| Compound | Symmetry | System | Theory | Lowest temperature at which the thermally averaged structure changes symmetry on heating in MD with a foundation-model potential [K] |
|---|---|---|---|---|
| barium lanthanum bismuth oxide Ba2LaBiO6 | Fm-3m, #225 | temperature: 1600 | PET-MAD, by heating in classical dynamics | 350 |
| Cs2TiW3O12 | R-3m | temperature: 1200 | PET-MAD, by heating in classical dynamics | 600 |
| calcium manganese oxide CaMnO3 | R-3c, #167 | temperature: 1600 | PET-OMat, by heating in classical dynamics | 1050 |
| LiGaSi2O6 | C2 | temperature: 800 | PET-MAD, by heating in classical dynamics | 75 |
| barium strontium hafnium oxide BaSrHf2O6 | I-42m, #121 | temperature: 800 | PET-MAD, by heating in classical dynamics | 125 |
| LaEuScZrO6 | P21, #4 | temperature: 2400 | PET-OMat, by heating in classical dynamics | 1275 |
| calcium titanium nitride CaTiN2 | P2/c, #13 | temperature: 800 | PET-MAD, by heating in classical dynamics | 275 |